Calculated properties

Calculations on La3LiO (Pm-3m, No. 221) with r2SCAN meta-GGA yield a volume per atom of 26.6 Å^3/atom.

With r2SCAN meta-GGA, we obtain for Au3IBr (Cmcm, No. 63) a volume per atom of 30.4 Å^3/atom.